When FeRh2Cu (space group Fm-3m) is calculated with r²SCAN, the lightness (L*) is 85, the a* coordinate in CIELAB color space is 0.00, the b* coordinate in CIELAB colour space is 0.00 and the chroma (C*$_{ab}$) is 0.00. We ran r²SCAN+rVV10 on Ti$_2$PtTe$_6$ (space group P-31m) and found that its lightness (L*) is 70, its a* coordinate in CIELAB color space is 1, its b* coordinate in CIELAB colour space is -6 and its chroma (C*$_{ab}$) is 6. When Ni2GaGe3 (space group C2221) is calculated with r²SCAN, the lightness (L*) is 79, the a* coordinate in CIELAB color space is 1, the b* coordinate in CIELAB colour space is -2 and the chroma (C*$_{ab}$) is 2. When Rh$_4$Ge$_3$As (space group Pm) is calculated with r²SCAN, the lightness (L*) is 77, the a* coordinate in CIELAB color space is -2, the b* coordinate in CIELAB colour space is 2 and the chroma (C*$_{ab}$) is 3.